homogeneous gas-phase protolytic reaction between Ta(NH₂)I₄ and NH₃ producing Ta(NH₂)₂I₃ and HI by ωB97X-D3(BJ) → entropy of reaction at 298 K and 1 bar 8.5 J/(mol K), ZPE contribution to the enthalpy of reaction -10.0 kJ mol⁻¹
gas-phase ligand exchange Pt(CH₃)₂(1,5-cyclooctadiene) + SiH₂Cl₂ → PtH(CH₃)(1,5-cyclooctadiene) + SiHCl₂CH₃, cod: 1,5-cyclooctadiene by ωB97X-D3(BJ) → entropy of reaction at 298 K and 1 bar 16.8 J/(mol K), ZPE contribution to the enthalpy of reaction -0.1 kJ mol⁻¹
the gas-phase ligand exchange SiH3OCH3 + AlH3 → SiH4 + AlH2(CH3O) by ωB97X-D3(BJ) → entropy of reaction at 298 K and 1 bar -4.0 J/(mol K), ZPE contribution to the enthalpy of reaction 2.4 kJ mol⁻¹
the gas-phase protolysis MoO2(acac)2 + CH3CH(CH3)OH → MoO2(CH3CH(CH3)O)(acac) + Hacac, Hacac: acetylacetone (enol), acac: acetylacetonate by ωB97X-D3(BJ) → entropy of reaction at 298 K and 1 bar 16.8 J/(mol K), ZPE contribution to the enthalpy of reaction 0.7 kJ mol⁻¹
homogeneous gas-phase protolytic reaction between RhF₅I and HI producing RhF₄I₂ and HF by ωB97X-D3(BJ) (remark: spin-contaminated; a ground state's spin is unsure; a species has a lower, rearranged form) → entropy of reaction at 298 K and 1 bar 3.2 J/(mol K), ZPE contribution to the enthalpy of reaction 3.5 kJ mol⁻¹
RhH(PF₃)₃ + H₂ → RhH₃(PF₃)₃ (gas phase, oxidative addition) by ωB97X-D3(BJ) → entropy of reaction at 298 K and 1 bar -129.3 J/(mol K), ZPE contribution to the enthalpy of reaction 17.9 kJ mol⁻¹
gas-phase protolysis Rh(EtCp)(chd) + CH3OH → Rh(CH3O)(chd) + EtCpH, EtCpH: 1-ethylcyclopentadiene, chd: 1,3-cyclohexadiene by ωB97X-D3(BJ) → entropy of reaction at 298 K and 1 bar 34.6 J/(mol K), ZPE contribution to the enthalpy of reaction -3.4 kJ mol⁻¹
abstraction reaction Zn(C₂H₅)₂ + O → Zn(CH₃CH)(C₂H₅) + OH in the gas phase by ωB97X-D3(BJ) → entropy of reaction at 298 K and 1 bar 39.5 J/(mol K), ZPE contribution to the enthalpy of reaction -12.8 kJ mol⁻¹
gas-phase abstraction Pt(CH3)2(cod) + NH2 → Pt(cyclo[CH2CH2CHCHCH2CHCHCH])(CH3)2 + NH3, cod: 1,5-cyclooctadiene by ωB97X-D3(BJ) → entropy of reaction at 298 K and 1 bar 13.7 J/(mol K), ZPE contribution to the enthalpy of reaction 2.8 kJ mol⁻¹
gas-phase oxidative addition Ru(CH3)Cp(CO) + Cl2 → Ru(CH3)CpCl2(CO) by ωB97X-D3(BJ) → entropy of reaction at 298 K and 1 bar -172.8 J/(mol K), ZPE contribution to the enthalpy of reaction 14.6 kJ mol⁻¹
the gas-phase protolysis WCl5 + CH3CH2OH → W(CH3CH2O)Cl4 + HCl by ωB97X-D3(BJ) → entropy of reaction at 298 K and 1 bar -11.6 J/(mol K), ZPE contribution to the enthalpy of reaction -9.5 kJ mol⁻¹
gas-phase ligand-exchange reaction YCl₃ + SiH(CH₃)₃ → YHCl₂ + SiCl(CH₃)₃ by ωB97X-D3(BJ) → entropy of reaction at 298 K and 1 bar 11.9 J/(mol K), ZPE contribution to the enthalpy of reaction -7.6 kJ mol⁻¹
gas-phase reaction between WO₂Cl₂ and GeH₂ yielding the insertion product WO₂(GeH₂Cl)Cl by ωB97X-D3(BJ) → entropy of reaction at 298 K and 1 bar -141.9 J/(mol K), ZPE contribution to the enthalpy of reaction 13.5 kJ mol⁻¹
gas-phase reaction Hf(N(CH3)2)3Cp + cyclo[NHSiH2NHSiH2] → Hf(NHSiH2NHSiH2N(CH3)2)(N(CH3)2)2Cp, second reactant: a molecular model of a silazane ring of two Si; surface modeled: silicon nitride by ωB97X-D3(BJ) (remark: a structure keeps a stray imaginary mode) → entropy of reaction at 298 K and 1 bar -188.8 J/(mol K), ZPE contribution to the enthalpy of reaction 8.9 kJ mol⁻¹
gas-phase reaction between WOF₄ and SiF₂ yielding the insertion product WO(SiF₃)F₃ by ωB97X-D3(BJ) → entropy of reaction at 298 K and 1 bar -153.9 J/(mol K), ZPE contribution to the enthalpy of reaction 7.5 kJ mol⁻¹
homogeneous gas-phase protolytic reaction between RhClF₅ and HCl producing RhCl₂F₄ and HF by ωB97X-D3(BJ) (remark: a species has a lower, rearranged form) → entropy of reaction at 298 K and 1 bar -4.5 J/(mol K), ZPE contribution to the enthalpy of reaction 5.3 kJ mol⁻¹
gas-phase ligand-exchange reaction ScBr₃ + TiCl₄ → ScBr₂Cl + TiBrCl₃ by ωB97X-D3(BJ) → entropy of reaction at 298 K and 1 bar 21.4 J/(mol K), ZPE contribution to the enthalpy of reaction -0.2 kJ mol⁻¹
reaction of BCl₃ with Si₂H₆ to form BCl₂SiH₃ and SiH₃Cl in the gas phase by ωB97X-D3(BJ) → entropy of reaction at 298 K and 1 bar 19.3 J/(mol K)
gas-phase H₂S oxidative addition at the iridium center of [Ir(acac)(CO)₂] affording [IrH(acac)(SH)(CO)₂], acac: acetylacetonate by ωB97X-D3(BJ) → entropy of reaction at 298 K and 1 bar -145.4 J/(mol K), ZPE contribution to the enthalpy of reaction 8.5 kJ mol⁻¹
Pt(PF₃)₃ + N₂O → PtO(PF₃)₃ + N₂ (O transfer, gas phase) by ωB97X-D3(BJ) (remark: a species has a lower, rearranged form; a species is a high-lying triplet, not what would really form) → entropy of reaction at 298 K and 1 bar 23.3 J/(mol K), ZPE contribution to the enthalpy of reaction -10.1 kJ mol⁻¹
gas-phase reaction MoH2Cp2 + Si(CH3)(OSiH3)3 → MoH2(CH3)Cp + Si(OSiH3)3(cyclo[CHCHCHCHCH]), second reactant: a molecular model of a methyl; surface modeled: a low-k organosilicate by ωB97X-D3(BJ) → entropy of reaction at 298 K and 1 bar 41.3 J/(mol K), ZPE contribution to the enthalpy of reaction -14.9 kJ mol⁻¹
homogeneous gas-phase protolytic reaction between Rh(CH₃O)₂F₄ and CH₃OH producing Rh(CH₃O)₃F₃ and HF by ωB97X-D3(BJ) → entropy of reaction at 298 K and 1 bar -41.8 J/(mol K), ZPE contribution to the enthalpy of reaction -7.2 kJ mol⁻¹
gas-phase ligand-exchange reaction WOF₄ + SiCl(CH₃)₃ → WOClF₃ + SiF(CH₃)₃ by ωB97X-D3(BJ) → entropy of reaction at 298 K and 1 bar 12.6 J/(mol K), ZPE contribution to the enthalpy of reaction -0.4 kJ mol⁻¹
the gas-phase protolysis NbH3Cp2 + N2H4 → NbH2(NH2NH)Cp2 + H2 by ωB97X-D3(BJ) → entropy of reaction at 298 K and 1 bar -35.0 J/(mol K), ZPE contribution to the enthalpy of reaction -20.9 kJ mol⁻¹
gas-phase ligand-exchange reaction SiF₄ + SiCl₄ → SiClF₃ + SiCl₃F by ωB97X-D3(BJ) → entropy of reaction at 298 K and 1 bar 23.8 J/(mol K), ZPE contribution to the enthalpy of reaction -0.2 kJ mol⁻¹
gas-phase ligand substitution of W(CH₃)₆ with SiH₃N(CH₃)₂, giving W(N(CH₃)₂)(CH₃)₅ and releasing SiH₃CH₃ by ωB97X-D3(BJ) (ωB97X-V for some structures) → entropy of reaction at 298 K and 1 bar -21.1 J/(mol K), ZPE contribution to the enthalpy of reaction -0.6 kJ mol⁻¹
gas-phase ligand-exchange reaction SiH₂F₂ + BH₃ → SiH₃F + BH₂F by ωB97X-D3(BJ) → entropy of reaction at 298 K and 1 bar 10.2 J/(mol K), ZPE contribution to the enthalpy of reaction 2.2 kJ mol⁻¹
gas-phase protolysis Ti(N(CH3)2)2Cl2 + CH3OH → Ti(N(CH3)2)2(CH3O)Cl + HCl by ωB97X-D3(BJ) → entropy of reaction at 298 K and 1 bar -17.0 J/(mol K), ZPE contribution to the enthalpy of reaction -11.4 kJ mol⁻¹
the gas-phase reaction Sr(Me-amd)2 + H2O → Sr(OH)(Me-amd) + HMe-amd, Me-amd: N,N'-dimethylacetamidinato by PBE0-D3(BJ) (remark: not checked against measurements) → reaction entropy at 298 K and 1 bar 52 J/(mol K)
the gas-phase oxidative addition Rh(EtCp) + Cl2 → Rh(EtCp)Cl2 by ωB97X-D3(BJ) → entropy of reaction at 298 K and 1 bar -167.2 J/(mol K), ZPE contribution to the enthalpy of reaction 9.9 kJ mol⁻¹
gas-phase reaction Si(OCH3)3(CH2CH2CH3) + SiH3NHSiH3 → Si(OCH3)2(N(SiH3)2)(CH2CH2CH3) + CH3OH, second reactant: a molecular model of an imide bridge; surface modeled: silicon nitride by ωB97X-D3(BJ) → entropy of reaction at 298 K and 1 bar -23.3 J/(mol K)
the gas-phase insertion IrH(CO)4 + SiF2 → Ir(SiHF2)(CO)4 by ωB97X-D3(BJ) → entropy of reaction at 298 K and 1 bar -164.9 J/(mol K), ZPE contribution to the enthalpy of reaction 7.8 kJ mol⁻¹